Computed values

Within PBE0-D3(BJ), the gas-phase reaction Ge(C5Me5)2 → Ge(C5Me5) + C5Me5 is found to have a closest Ge···C distance to the leaving ligand in the undissociated reactant of 2.410 Å, a longest Ge-C bond length to the leaving ligand in the reactant of 2.622 Å, a Wiberg-Mayer bond order to the leaving group (total) of 1.05, a q_Bader(leaving ligand) in the reactant of -0.42 e and an electronic dissociation energy to unrelaxed fragments of 300 kJ mol⁻¹.

the gas-phase reaction GeCp2 → GeCp + Cp was studied in PBE0-D3(BJ), where its closest Ge···C distance to the leaving ligand in the undissociated reactant equals 2.344 Å, its longest Ge-C bond length to the leaving ligand in the reactant equals 2.733 Å, its Wiberg-Mayer bond order to the leaving group (total) equals 1.06, its q_Bader(leaving ligand) in the reactant equals -0.45 e and its electronic dissociation energy to unrelaxed fragments equals 320 kJ mol⁻¹.